First-principles data

| Formula | Case | Method | Remark | Reaction energy (electronic) [eV] | Thermodynamic driving force as ΔG of reaction at 200 °C, each gas at 1 bar [eV] | Thermodynamic driving force as ΔG of reaction at 300 °C, each gas at 1 bar [eV] | Thermodynamic driving force as ΔG of reaction at 400 °C, each gas at 1 bar [eV] |
|---|---|---|---|---|---|---|---|
| reaction 1.321 NbSi2(s) + NbI5(g) → 0.4643 Nb5Si3(s) + 5/4 SiI4(g) | - | r2SCAN+rVV10//rev-vdW-DF2 | this method missed its lab check, putting depositions too far uphill | -0.27 | -0.43 | -0.46 | -0.50 |
| reaction 3/2 RuSi(s) + Ru(chd)(CO)3(g) → 3/2 SiO2(s) + 5/2 Ru(s) + 7 C(s) + 2 CH4(g) | chd: 1,3-cyclohexadiene | r2SCAN+rVV10//rev-vdW-DF2 | this method missed its lab check, putting depositions too far uphill | -9.77 | -9.67 | -9.65 | -9.61 |
| reaction 3 Ir(CH2CHCH2)(CO)3(g) + 15 SiH2I2(g) → Ir3Si5(s) + 10 SiHI3(g) + 3 CH3CHCH2(g) + 9 CO(g) + 17/2 H2(g) | - | optB88-vdW//rev-vdW-DF2 | this method missed its lab check, putting depositions too far uphill | -1.40 | -8.87 | -10.31 | -11.76 |
| reaction NbCl5(g) + 11/2 Si2Cl6(g) + H2(g) → NbSi2(s) + 9 SiCl4(g) + 2 HCl(g) | - | r2SCAN+rVV10//rev-vdW-DF2 | this method missed its lab check, putting depositions too far uphill | -1.16 | -3.07 | -3.42 | -3.76 |
| reaction Ir(acac)(CO)2(g) + 10 H2O(g) → Ir(s) + 7 CO2(g) + 27/2 H2(g) | acac: acetylacetonate | rev-vdW-DF2 | this method missed its lab check, putting depositions too far uphill | 4.14 | -3.14 | -4.15 | -5.20 |
| reaction NiCp2(g) + SiH3CH3(g) → NiSi(s) + 11/5 CpH(g) + 7/5 H2(g) | - | r2SCAN+rVV10//rev-vdW-DF2 | this method missed its lab check, putting depositions too far uphill | -0.59 | -1.52 | -1.70 | -1.88 |
| the reaction Ru(EtCp)2(g) + 14 NH3(g) → Ru(s) + 14 HCN(g) + 23 H2(g) | - | optB88-vdW//rev-vdW-DF2 | this method missed its lab check, putting depositions too far uphill | 29.25 | 9.71 | 6.76 | 3.74 |
| net deposition reaction TiCl4 (g) + 4 SiH3CH3 (g) -> TiSi2 (s) + 2 SiCl2 (g) + 4 H2 (g) + 4 CH4 (g) | - | rev-vdW-DF2 | this method missed its lab check, putting depositions too far uphill | 1.35 | -1.35 | -1.90 | -2.45 |
| reaction Ta((CH3)3CN)(N(CH3)2)3(g) + 4 SiH3Cl(g) → TaSi2(s) + CH3C(CH2)CH3(g) + 2 CH3NCH2(g) + 2 SiCl2(g) + 2 HCN(g) + 19/2 H2(g) | - | rev-vdW-DF2 | this method missed its lab check, putting depositions too far uphill | 9.00 | 0.30 | -1.22 | -2.77 |
| the reaction MoF6(g) + 3/2 SiH4(g) → Mo(s) + 3/2 SiF4(g) + 3 H2(g) | - | rev-vdW-DF2 | this method missed its lab check, putting depositions too far uphill | -6.29 | -7.36 | -7.57 | -7.78 |
| reaction MoCl5(g) + 13/2 SiH2Cl2(g) → MoSi2(s) + 9/2 SiCl4(g) + 13/2 H2(g) | - | r2SCAN+rVV10//rev-vdW-DF2 | this method missed its lab check, putting depositions too far uphill | -5.21 | -6.38 | -6.57 | -6.77 |
| reaction 2 RuCl4(g) + 3 SiHCl3(g) + 7 H2(g) → Ru2Si3(s) + 17 HCl(g) | - | rev-vdW-DF2 | this method missed its lab check, putting depositions too far uphill | -0.19 | -3.38 | -4.04 | -4.70 |